intermetallic Co5Pd (110) (P4/mmm, tetragonal), 7.2 Å thin film; DFT (r2SCAN) (remark: doubtful: it includes the strain energy of another functional's geometry); surface energy: 2.14 J/m^2
intermetallic Ag3Cu (10-10) (P63/mmc, hexagonal), 9.7 Å thin film; DFT (r2SCAN); mean NN distance: 2.762 Å; slab thickness d between the centres of the outermost atoms: 8.026 Å; shortest interatomic contact: 2.748 Å
Mg2Zn3Se2Te3 (Cm, monoclinic), Al on the Zn site (site 1 of 3), 1 of 9 replaced; PBEsol+D3 (remark: doubtful: it includes the strain energy of another functional's geometry); substitutional energy: 0.69 eV
calcium zirconium phosphide CaZrP2 (R-3m, rhombohedral), Ti on the Zr site, 1 of 7 replaced; hybrid DFT (HSE06); DOS near EF (about ±0.4 eV): 0.098 states/eV per atom
In5GeS4 (I4/m); PET-OMat-S (machine-learned potential); V/N: 23.2 Å^3/atom
Ti2MnPt2PdAl2 (P-4m2), neutral Pt-on-Pd antisite, 32-atom cell, from the pure elements; hybrid DFT (HSE06) (remark: doubtful: it includes the strain energy of another functional's geometry); ΔEf: -0.29 eV
VCo3 (R-3m); DFT (r2SCAN); unit cell dimension a: 4.931 Å; lattice parameter c: 17.95 Å; ρ_calc: 9.004 g cm⁻³; mean NN distance: 2.421 Å; shortest interatomic contact: 2.405 Å
intermetallic AgCu4Sn (F-43m, cubic), Al on the Sn site, 1 of 4 replaced; SevenNet-0 (machine-learned potential); substitutional energy: -0.48 eV
In8P7As (Pmmm, orthorhombic), Ru on the In site (site 1 of 4), 1 of 16 replaced; hybrid DFT (HSE06); DOS near EF (about ±0.4 eV): 0.290 states/eV per atom
intermetallic TaW6, thin film exposing the (10-10) face, ≈10-Å-thick layer, film plane {541} in the underlying cubic frame, outermost W exchanged for Re; optB88-vdW; work function: 4.84 eV
intermetallic V7Sn (I4/mmm, tetragonal), Nb on the vanadium site (8-fold site), 1 of 28 replaced; DFT (r2SCAN); unit cell dimension a: 4.324 Å; lattice parameter c: 12.30 Å; average bond length at the dopant site (8 nearest neighbors): 2.617 Å; change in average atomic volume: 1.102 %
Zr3NbC2N2 (R-3m, rhombohedral), neutral missing Zr atom (next to 3 C and 3 N), 32-atom supercell; DFT (PBEsol); DOS near EF (about ±0.4 eV): 0.275 states/eV per atom